{"compound": "atomic S on the Si/Ti-terminated C54-TiSi2(131) surface", "system": "axes chosen so that a < b < c, 1.4 sulfur atoms per square nanometre, energetically most favourable site", "method": "rev-vdW-DF2", "lowest of three vibrational eigenfrequencies with only the S atom free to move [cm^-1]": 176, "middle of the three vibrational frequencies of S (host atoms fixed) [cm^-1]": 196, "ν_max(S) (highest of 3 modes, fixed host) [cm^-1]": 342}
{"compound": "S in a subsurface interstitial site below the Al-terminated (110) face of TiAl in the γ phase", "system": "indices of the four-atom cell, 1.5 S atoms/nm², most stable site 2.15 to 5 Å deep", "method": "rev-vdW-DF2", "remark": "metastable, as a structure with a displaced host atom lies lower", "lowest of three vibrational eigenfrequencies with only the S atom free to move [cm^-1]": 303, "middle of the three vibrational frequencies of S (host atoms fixed) [cm^-1]": 438, "ν_max(S) (highest of 3 modes, fixed host) [cm^-1]": 453}
{"compound": "subsurface interstitial S under the Ti(0001) surface", "system": "1.9 S atoms/nm², most stable site 2.15 to 4.3 Å deep", "method": "rev-vdW-DF2", "remark": "magnetic, but relaxed without spin", "lowest of three vibrational eigenfrequencies with only the S atom free to move [cm^-1]": 350, "middle of the three vibrational frequencies of S (host atoms fixed) [cm^-1]": 353, "ν_max(S) (highest of 3 modes, fixed host) [cm^-1]": 405}